First-principles data

the RPA on a reaction (on r2SCAN's orbitals, with some energies from r2SCAN) predicts that PbScF7 in P-1 (reaction: cathode_Li) (remark: from its rivals) has a V_avg (RPA, vs. Li, lower cutoff 1.5 V) of 4.01 V.
the RPA on a reaction (on r2SCAN's orbitals, with some energies from r2SCAN) predicts that ClO₄PSn in C2/c (reaction: cathode_Li) (remark: from its rivals) has a V_avg (RPA, vs. Li, lower cutoff 1.5 V) of 2.79 V.
the RPA on a reaction (on r2SCAN's orbitals) predicts that FeO₄P-II (reaction: cathode_Li) has a V_avg (RPA, vs. Li, lower cutoff 1.5 V) of 2.80 V.
the RPA on a reaction (on r2SCAN's orbitals, with some energies from r2SCAN) predicts that aluminum tin fluoride (Al₃Sn₂F₁₇) in Cm (reaction: cathode_Li) (remark: from its rivals and with the correction of another form of a product) has a V_avg (RPA, vs. Li, lower cutoff 1.5 V) of 3.27 V.
the RPA on a reaction (on r2SCAN's orbitals, with some energies from r2SCAN+rVV10) predicts that calcium bismuth oxide (CaBi₂O₄) in C2/m (remark: from its rivals) has a V_avg (RPA, vs. Li, lower cutoff 1.5 V) of 1.95 V.
the RPA on a reaction (on r2SCAN's orbitals) gives ClO₄PSn₂ in Cmcm a V_avg (RPA, vs. Li, lower cutoff 1.5 V) of 2.60 V.
the RPA on a reaction (on r2SCAN's orbitals, with some energies from r2SCAN) gives manganese titanium fluoride (MnTi₂F₉) in P-3m1 (remark: from its rivals) a V_avg (RPA, vs. Li, lower cutoff 1.5 V) of 2.05 V.
the RPA on a reaction (on r2SCAN's orbitals, with some energies from r2SCAN) gives Cl₃O₃PSn in P-1 (reaction: cathode_Li) (remark: from its rivals) a V_avg (RPA, vs. Li, lower cutoff 1.5 V) of 2.84 V.